Crystal; Symmetry; System; Functional; Remark; Result
Ga8TeSe5S2; P1, triclinic; neutral Te-on-Ga antisite (TeGa) (site 6 of 8), 32-atom host supercell; r2SCAN+D3(BJ); -; "theoretical widest gap in the density of states around EF 0.403 eV; theoretical E_gap (HOMO-LUMO) 0.403 eV"
barium palladium oxide (BaPdO3); C2/m, monoclinic; -; r2SCAN+rVV10; doubtful; effective mass of electrons 1.10 m₀
Mo3S2Se3Te; Cm, monoclinic; 2D form, 1 layer thick; HSE06+D3(BJ); doubtful; CBM depth below vacuum 3.47 eV
tungsten titanium molybdenum sulfide (WTiMo2S8); Pmm2, orthorhombic; Re on the Mo site (ReMo) (site 2 of 2), substitution level 1/4; MS0; -; N(E) within ~0.4 eV of EF 0.205 states/eV per atom
rhodium copper germanide (Rh2CuGe); Fm-3m, cubic; neutral vacancy on the Ge sublattice (VGe), 32-atom host supercell; OFR2; -; N(E) within ~0.4 eV of EF 0.818 states/eV per atom
intermetallic HfPd2Ag; P4/mmm, tetragonal; Sc on the Hf site (ScHf), substitution level 1/8; rev-vdW-DF2; doubtful: it includes the strain energy of another functional's geometry; substitution energy -0.37 eV
intermetallic PdAl3(100) slab; Pnma, orthorhombic; t_film = 10.1 Å; DFT-PBEsol; doubtful: the cells may differ in a second way, such as a distortion that only some of them made, so their differences needn't come from the stated change; E_vac − EF 4.48 eV
Ti3B3N(001) slab; Cmcm, orthorhombic; t_film = 6.0 Å; DFT-PBEsol; -; surface energy per unit area 3.58 J m⁻²